rev-vdW-DF2 run on the reaction CCHC* → CHC* + C* on Ru(10-15) finished: d_TS(C–C) of the breaking bond = 1.87 angstrom, magnitude of the TS imaginary frequency with the slab atoms held fixed = 330 cm-1, net Bader charge of the adsorbate at the transition state = -1.21 e, zero-point energy correction to the forward activation energy = -0.09 eV